Simulation summary

[HSE06] GeSi in R-3m: computed least direct gap = 1.57 eV, computed band gap with spin-orbit coupling = 0.94 eV [measured: Si0.5Ge0.5 (alloy, amorphous): optical gap = 1.45 eV (film, hydrogenated a-Si,Ge:H, about 50 at.% Ge, glow discharge, Tauc plot)]
[HSE06] tetragonal Ag5CsSe3 in No. 136: computed least direct gap = 0.67 eV, computed band gap with spin-orbit coupling = 0.62 eV, density = 6.60 g/cm³, energy above competing phases = 11 meV/atom
[r²SCAN+U] triclinic NbO28Pa3Si3ThV4 in No. 1: computed least direct gap = 3.04 eV
[HSE06] rhombohedral AsNa2O6Sb in No. 146: computed least direct gap = 5.04 eV
[HSE06] trigonal Ga10Ge9N26Zn6 in No. 143: computed least direct gap = 3.14 eV
[HSE06] monoclinic GdO28Sn2TaV8 in No. 7: computed least direct gap = 4.11 eV
[HSE06+D3] rhombohedral Al2MgSe4 in No. 166: computed least direct gap = 2.26 eV, computed band gap with spin-orbit coupling = 2.12 eV, density = 4.08 g/cm³, energy above competing phases = 43 meV/atom
[HSE06] monoclinic Cd2O6ScTa in No. 14: computed least direct gap = 4.23 eV